First-principles data

r²SCAN+rVV10//rev-vdW-DF2 run on BH3* → BH2* + H* on Mo(110) precovered with 10.7 O/nm², 1.12 nm² cell (remark: the same calculation in rev-vdW-DF2 missed its lab check on clean surfaces' barriers; the layer rearranges into a higher form than its reference, and a lower one may exist; the layer rearranges into a lower form than its reference; the layer has a lower arrangement that the search missed; the barrier may be far too high, as the path may not begin at the reactant's lowest pose; the barrier may be too low, as DFT didn't follow the whole path) finished: reverse activation barrier from the separately adsorbed products = 1.15 eV
rev-vdW-DF2 run on elementary step O2* → 2O* on Ir(111) with an O precoverage of 9.7 × 10¹⁴ atoms/cm², 1.03 nm² cell (remark: this method missed its lab check on clean surfaces' barriers; the barrier may be too high, as the path starts above the reactants' lowest state; the layer rearranges into a higher form than its reference, and a lower one may exist; the search may have missed a lower arrangement of the layer) finished: reverse activation barrier from the separately adsorbed products = 1.50 eV, energy of the transition state less that on the clean surface, both relative to the gas = 1.31 eV
rev-vdW-DF2 run on N2H4* → 2 NH2* step on Ru(0001) bearing an adlayer of 5.9 NH/nm², 1.02 nm² cell (remark: this method missed its lab check on clean surfaces' barriers; the layer rearranges into a lower form than its reference) finished: reverse activation barrier from the separately adsorbed products = 2.02 eV
r²SCAN+rVV10//rev-vdW-DF2 run on the reaction Si2H6* → SiH3SiH2* + H* on Rh(111) precovered with 6.0 Cl per nm², 1.01 nm² cell (remark: the same calculation in rev-vdW-DF2 missed its lab check on clean surfaces' barriers; a bond is so stretched that an adsorbate may be little more than its pieces; an adsorbed state may be short-lived; the saddle has no imaginary mode on a rigid slab; the saddle is mainly another motion than the bond's breaking; the slab's lower magnetic state isn't used) finished: reverse activation barrier from the separately adsorbed products = 3.55 eV
optB88-vdW//rev-vdW-DF2 run on the reaction SiH4* → SiH3* + H* on Si-terminated C54-TiSi2(111) precovered with 4.4 CH3CH(CH3)O per nm², 1.36 nm² cell (remark: the same calculation in rev-vdW-DF2 missed its lab check on clean surfaces' barriers; the surface itself rearranges; an adsorbed state may be short-lived; the layer has a lower arrangement that the search missed; counts from the reactant's rearranged layer; the top may be too high, as its layer is in a higher form than the reactant's; the search may have missed a lower arrangement of the layer) finished: reverse activation barrier from the separately adsorbed products = 0.70 eV
optB88-vdW//rev-vdW-DF2 run on the reaction (CH3)3CN* → CH3C(CH2)(CH3)N* + H* on Si-terminated tetragonal MoSi2(112) precovered with 7.3 N per nm², 1.24 nm² cell (remark: the same calculation in rev-vdW-DF2 missed its lab check on clean surfaces' barriers; the surface itself rearranges; the layer rearranges into a higher form than its reference, and a lower one may exist; the layer has a lower arrangement that the search missed; may include a further rebuilding of the surface) finished: reverse activation barrier from the separately adsorbed products = 2.60 eV
RPBE//rev-vdW-DF2 run on reaction OH* → H* + O* on Al-terminated RuAl(100) precovered with 20.5 O per nm², 1.07 nm² cell (remark: the surface itself rearranges; an adsorbed state may be short-lived; the layer has a lower arrangement that the search missed; the barrier may be too high, as the path starts above the reactants' lowest state; the saddle has no imaginary mode on a rigid slab; may include a further rebuilding of the surface) finished: reverse activation barrier from the separately adsorbed products = 2.14 eV
r²SCAN+rVV10//rev-vdW-DF2 run on reaction Ni(CH2CHCH2)(Cp)* → Ni(CH2CHCH2)* + (Cp)* on Al/Ni-terminated NiAl(110) precovered with 12.8 Al per nm², 0.94 nm² cell (remark: the same calculation in rev-vdW-DF2 missed its lab check on clean surfaces' barriers; the surface itself rearranges; DFT didn't follow the whole path) finished: reverse activation barrier from the separately adsorbed products = 2.82 eV
RPBE//rev-vdW-DF2 run on Cl loss from adsorbed SiH2Cl2 to give SiH2Cl* and Cl* on Co/Si-terminated CoSi(100) with 20.5 atoms/nm² of predeposited Co, 1.17 nm² cell (remark: an adsorbed state may be short-lived; the saddle is mainly another motion than the bond's breaking; further bonds break past the saddle) finished: reverse activation barrier from the separately adsorbed products = 2.25 eV
RPBE//rev-vdW-DF2 run on Al(CH3)3* → Al(CH3)2* + CH3* on the Al/Sc-terminated Al3Sc(111) surface with 16.4 preadsorbed Al atoms/nm², 1.16 nm² cell (remark: the surface itself rearranges; the layer rearranges into a lower form than its reference; an adsorbed state may be short-lived; only an estimate, as no saddle converged; the top lies below the separated reactants or products) finished: reverse activation barrier from the separately adsorbed products = 0.16 eV
r²SCAN+rVV10//rev-vdW-DF2 run on reaction SiH4* → SiH3* + H* on Ni-terminated δ-Ni2Si(100) (axes b < a < c) precovered with 1.9 (EtCp) per nm², 1.57 nm² cell (remark: the same calculation in rev-vdW-DF2 missed its lab check on clean surfaces' barriers) finished: reverse activation barrier from the separately adsorbed products = 0.01 eV, energy of the transition state relative to the gas-phase reactant = -1.49 eV
optB88-vdW//rev-vdW-DF2 run on CuAl2(001) surface reaction CH3CCHCCH3* → CH3CCHCCH2* + H* (θ phase, Al-terminated slab, 10.9 at./nm² of preadsorbed O), 1.46 nm² cell (remark: the same calculation in rev-vdW-DF2 missed its lab check on clean surfaces' barriers; the surface itself rearranges; the layer rearranges into a higher form than its reference, and a lower one may exist; the layer has a lower arrangement that the search missed; the barrier may be too high, as the path starts above the reactants' lowest state; may include a further rebuilding of the surface) finished: reverse activation barrier from the separately adsorbed products = 2.43 eV